First-principles data

Q: What does DFT-r2SCAN give for an added Nb atom in a-W2C (optimized from starting points in the largest free-volume pockets, avg. over sites) (remark: a learned potential made the glass)?
A: The q_Bader(Nb) at the lowest-barrier saddle point is 1.18 e, the Bader volume of Nb at the saddle point of the lowest-barrier hop is 13.4 Å³, the magnetic moment of Nb at the saddle point of the lowest-barrier hop is 0 μ_B and the minimum Nb–neighbour separation at the saddle point of the most facile hop is 2.17 angstrom.

Q: What does DFT-r2SCAN give for Nb diffusion via vacancies in intermetallic Ru2Al3 (I4/mmm) (replacing aluminum, with an aluminum-site vacancy as its partner)?
A: The net Bader charge of the Nb atom in the transition state is 1.00 e, the magnetic moment of Nb at the transition state is 0 μ_B, the relaxation volume ΔV_rel at the transition state is 0.2 Å³, the closest Nb-Ru contact in the saddle-point configuration is 2.53 angstrom and the closest Nb-Al contact in the saddle-point configuration is 2.69 angstrom.

Task: estimate the DFT-r2SCAN result for Nb at the Al position in titanium aluminum carbide (Ti2AlC) (P63/mmc).
Answer: partial charge on niobium from Bader analysis -0.70 e, Nb magnetic moment 0 μ_B, relaxation volume -0.5 Å³, shortest niobium-titanium distance 2.76 angstrom and shortest niobium-aluminum distance 2.93 angstrom

Q: What does DFT-r2SCAN give for Nb migration by the interstitial mechanism in Mo2C (Pbcn) (axes a < c < b)?
A: The net Bader charge of the Nb atom in the transition state is 0.85 e, the magnetic moment of Nb at the transition state is 0 μ_B, the relaxation volume ΔV_rel at the transition state is 18.3 Å³, the closest Nb-Mo contact in the saddle-point configuration is 2.33 angstrom and the closest Nb-C contact in the saddle-point configuration is 2.65 angstrom.

Task: estimate the DFT-r2SCAN result for an added Nb atom in a-Ni50Ta50 (optimized from starting points in the largest free-volume pockets, avg. over sites) (remark: a learned potential made the glass).
Answer: net Bader charge on Nb in the relaxed resting position 0.58 e, Bader atomic volume of Nb in the relaxed resting position 15.4 Å³, magnetic moment of Nb at rest 0 μ_B and first-neighbour distance of the Nb atom at its local energy minimum 2.53 angstrom